Simulation summary

Calculations on the (110) facet of Fe5Pt2PdNi2 [P4/mmm, tetragonal] (3.7 Å film) with HSE06 yield an average DOS within approximately ±0.2 eV of the Fermi level of 0.378 states/eV per atom, a spin polarization around the Fermi energy of -34.83 % and a maximum local spin moment of 3.489 Bohr magnetons.
With PBEsol, we obtain for Sr3Ga4 [Immm, orthorhombic] an average DOS within approximately ±0.2 eV of the Fermi level of 0.679 states/eV per atom, a Voigt–Reuss–Hill shear modulus of 23.03 GPa, a Young's modulus (Voigt–Reuss–Hill average) of 57.17 GPa, a VRH Poisson's ratio of 0.241, a longitudinal wave velocity of the polycrystalline aggregate of 3.832 km s⁻¹ and a polycrystalline shear wave velocity of 2.238 km s⁻¹.